Simulation summary

(PCl4)(ICl2) [P-42_1m, No. 113] | r2SCAN+D4 | net spin moment 0.00 μB per atom
CaAlF5 (calcium pentafluoroaluminate) [C222_1, No. 20] | DFT (PBE) | net spin moment 0.00 μB per atom
Sr2ZrTiO6 [I4/m, No. 87] | r2SCANh | theoretical min. direct gap 4.02 eV | density ρ 5.32 g cm⁻³ | energy relative to competing phases 14 meV atom⁻¹
BaPtSi [P2_13, No. 198] | DFT (PBE) | net spin moment 0.00 μB per atom
NaCl-type thulium phosphide | DFT (PBE) | E_f -1.63 eV per atom
Na4HgAs2 [R-3m, No. 166] | r2SCAN meta-GGA | net spin moment 0.00 μB per atom
PbNiO3 (lead nickelate) [R3c, No. 161] | HSE06 hybrid DFT | net spin moment 0.00 μB per atom
TaNbReB [Amm2, No. 38] | DFT (PBE) | net spin moment 0.00 μB per atom